Crystal  System  Functional  Remark  Excess specific resistance relative to the clean boundary [fΩ m²]  Sharvin-corrected specific resistance [fΩ m²]  Mean probability of electron backscattering at the interface [%]  Landauer conductance per unit cross-sectional area [×10¹⁵ S/m²]
C-doped (10-13)[1-210] symmetric tilt grain boundary in hcp Ru  interstitial, 1.5 solute atoms per nm²  r2SCAN + Landauer transport  this method missed its lab check on pure metals' clean boundaries; may not be converged  0.007  0.325  36.4  1.121